Calculated properties

Formula  Symmetry  Case  Theory  Remark  Result
ordered Mg<sub>0.125</sub>Zn<sub>0.875</sub>S<sub>0.5</sub>Se<sub>0.5</sub>  P1  substitutional copper impurity at the zinc site (Cu<sub>Zn</sub>) (site 2 of 7), substituted fraction x = 1/14  optPBE-vdW  doubtful  M<sub>tot</sub> per cell 0.226 Bohr magnetons; largest single-site spin moment (m<sub>max</sub>) 0.070 Bohr magnetons
Ag1 Cu1 Ni6 Pb11 Sn1  Pm  -  SevenNet-0 (machine-learned potential)  -  B<sub>0</sub> 67 GPa
Al12 Nb2 Ti1 W1  Cmm2  neutral antisite niobium on the aluminum sublattice (Nb<sub>Al</sub>) (next to 8 Al, 3 Nb and 1 W), supercell of 48 atoms  GGA-PBEsol  -  density of states within about 0.4 eV of the Fermi energy 0.301 states/eV per atom
Ge1 In1 Pt5  P4/mmm  substitutional silver impurity at the platinum site (Ag<sub>Pt</sub>) (12-fold site), substituted fraction x = 1/20  SOGGA  doubtful: it includes the strain energy of another functional's geometry  substitutional energy 0.04 eV
Cd5 Hg1 S4 Se2  P3m1  substitutional silver impurity at the mercury site (Ag<sub>Hg</sub>), substituted fraction x = 1/4  r²SCAN  doubtful: the moment doesn't fit the electron count, so bands are partly filled on this k-mesh  M<sub>tot</sub> per cell 0.556 Bohr magnetons; largest single-site spin moment (m<sub>max</sub>) 0.077 Bohr magnetons
Cu2 Hg1 S2 Sn1 Te2  C2  -  HSE  -  density of states within about 0.4 eV of the Fermi energy 0.020 states/eV per atom
TiWRu3Co3  P-4m2  neutral Ru-on-Ti antisite, 32-atom cell  GGA-PBEsol  -  density of states within about 0.4 eV of the Fermi energy 1.044 states/eV per atom
Ga1 O1 Zr3  Cmcm  (100) facet, t<sub>film</sub> = 6.9 Å  r²SCAN  -  E<sub>surf</sub> 1.95 J m-2